compound; space group; case; method; E_surf [J m-2]
SnCdCs₂Te₄; C2/c; (001) surface plane; r2SCAN+rVV10; 0.2
LuCuO2; R-3m; (01-12) surface; r²SCAN; 0.9
Sc4TiTaMo4C10; P-3m1; (10-16) surface; r²SCAN; 1.7
MgNa₂SiS₄; Pc; (010) surface plane; r2SCAN+rVV10; 0.4
ZnK₄SeS₂; P2₁; (001) surface plane; r²SCAN; 0.3
CrSi2-type Al₂W; P6₂22; (213̄1) surface plane; r²SCAN; 1.9
TiLaO₂N; I2₁2₁2₁; (100) surface plane; r²SCAN; 1.4
Cs₂KScB₂O₆; P2₁; (100) surface plane; r²SCAN; 0.5
AgSbS2; R-3; (10-11) surface; r2SCAN+rVV10; 0.3
Cu2ZnGaSi2P3S3; P31; (10-10) surface; r2SCAN+rVV10; 0.9
ZrTi2N4; Fd-3m; (100) surface; r²SCAN; 0.8
double perovskite AlSr₂SbO₆; -; (210) surface plane; r²SCAN; 1.5
YGeAsO6; P312; (10-11) surface; r²SCAN; 1.2
BaMgBe4; P6/mmm; (10-13) surface; GGA-PBEsol; 0.9
TaHf₂Sc₃B₁₂; P6/mmm; (112̄2) surface plane; r²SCAN; 2.9
Ru₃Ti₂Sc; P4/mmm; (103) surface plane; GGA-PBEsol; 2.6
VTiPb₂O₆; Ima2; (001) surface plane; r2SCAN+U; 0.6
NbW2GeSi5; I4mm; (105) surface; r²SCAN; 2.1
AlNaKRbH₂F₄; P4₂/mmc; (111) surface plane; r2SCAN+rVV10; 0.6
In₃Ac; P6₃/mmc; (0001) surface plane; r2SCAN+rVV10; 1.0
TiTa5W5B2; Amm2; (115) surface; r²SCAN; 3.3
ZnLaSb₂; P2₁/c; (001) surface plane; r2SCAN+rVV10; 0.7
Al₃YGe₃; R3̄; (101̄1) surface plane; r²SCAN; 0.8
ordered PbTe₀.₅S₀.₅; Pmn2₁; (111) surface plane; r²SCAN; 0.2